Simulation summary

As dangling bond with one As, one Ga and one In back-bond near the Al2O3/As-terminated In0.5Ga0.5As(001) interface, site in In0.5Ga0.5As, distance to interface 2 = 1.3 Å, lower (001) face with As termination, next to Al2O3 by HSE (remark: one site in one model; one charge is only metastable; this method failed its lab check on Si and SiC) => transition level above valence band of In0.5Ga0.5As (0/-1) -0.17 eV, transition level below conduction band of In0.5Ga0.5As (0/-1) 0.69 eV, transition level above valence band of amorphous Al2O3 (0/-1) 3.41 eV, transition level below conduction band of amorphous Al2O3 (0/-1) 2.03 eV